{"formula": "Sc2In3N5", "sg": "R3m", "xc": "DFT-LDA", "conduction-band effective mass [mₑ]": 0.16}
{"formula": "indium gallium oxide (In3GaO6)", "sg": "R-3, no. 148", "case": "Mg_Ga center (site 1 of 2), 1 of 4 replaced", "xc": "DFT-LDA", "net spin magnetic moment per cell [μ_B]": 0.999, "maximum site-projected spin moment [μ_B]": 0.060}
{"formula": "lithium nitride (LiN3)", "sg": "R-3m, no. 166", "case": "(11-20) facet, 4.9 Å thick", "xc": "TM", "ionization potential [eV]": 5.72}
{"formula": "(100) intermetallic VMo surface", "sg": "Pmmn, no. 59", "case": "9.2 Å thick", "xc": "r2SCAN meta-GGA", "density of electronic states g(E) within roughly 0.2 eV on either side of the Fermi level [states/eV per atom]": 0.988}
{"formula": "HgGa4As4S", "sg": "Cm, no. 8", "case": "V_Ga⁰ center (site 3 of 4), 30-atom cell, chemical potentials of the pure elements", "xc": "r2SCAN meta-GGA", "ΔE_f [eV]": 3.85}
{"formula": "intermetallic Fr12Ga17Sn", "sg": "Cm, no. 8", "xc": "vdW-DF2", "computed energy of the lowest unoccupied state relative to the highest occupied state [eV]": 0.000}
{"formula": "(001) pyrite PtN2 surface", "case": "12.0 Å thick", "xc": "HLE17", "WF [eV]": 6.12}
{"formula": "davemaoite (CaSiO3)", "sg": "Pm-3m, no. 221", "case": "Ir_Si center, 1 of 7 replaced", "xc": "TM", "net spin magnetic moment per cell [μ_B]": 1, "maximum site-projected spin moment [μ_B]": 0.562}
{"formula": "Mn2Fe2CoPd2Ni", "sg": "Fmmm, no. 69", "xc": "DFT (PBEsol)", "remark": "doubtful: the cell and its end members may not have kept one structure", "energy of mixing ΔE_mix (reference states: Fe4CoPd2Ni and Mn4CoPd2Ni, both in space group I4/mmm) [meV/atom]": 52.41}
{"formula": "(110) intermetallic Y2AuZn surface", "sg": "Fm-3m, no. 225", "case": "10.0 Å thick", "xc": "DFT (PBEsol)", "density of electronic states g(E) within roughly 0.2 eV on either side of the Fermi level [states/eV per atom]": 0.732}
{"formula": "magnesium mercury selenide (MgHgSe2)", "sg": "Cm, no. 8", "xc": "r2SCAN meta-GGA", "incompressibility [GPa]": 50}
{"formula": "RbH4VO2F4", "sg": "C2/c, no. 15", "case": "v_O⁰ center, 24-atom supercell", "xc": "r2SCAN-L", "net spin magnetic moment per cell [μ_B]": 4, "maximum site-projected spin moment [μ_B]": 1.839}
{"formula": "strontium calcium sulfide (SrCa5S6)", "sg": "C2/m, no. 12", "xc": "DFT (PBEsol)", "harmonic average of the effective mass of holes over crystal directions [mₑ]": 0.477, "arithmetic mean of the Voigt and Reuss shear moduli [GPa]": 40.25, "Hill-averaged Young's modulus [GPa]": 98.66, "Poisson's ratio ν_H in the Hill approximation": 0.226, "aggregate compressional wave velocity V_P [km/s]": 6.277}
{"formula": "ScBiSb2S6", "sg": "Cm, no. 8", "xc": "rev-vdW-DF2", "mass per unit volume [g/cc]": 4.939, "mean nearest-neighbour (NN) spacing [angstrom]": 2.580, "cell length a [angstrom]": 13.79, "unit-cell parameter b [angstrom]": 3.730, "lattice parameter c [angstrom]": 9.029, "β (conventional cell) [deg]": 93.00}
{"formula": "intermetallic SrRhGa3", "sg": "I4mm, no. 107", "xc": "r2SCAN meta-GGA", "cell length a [angstrom]": 4.366, "lattice parameter c [angstrom]": 10.59}
{"formula": "titanium nitride (Ti2N)", "sg": "P-3m1, no. 164", "xc": "r2SCAN meta-GGA", "cell length a [angstrom]": 2.991, "lattice parameter c [angstrom]": 4.779}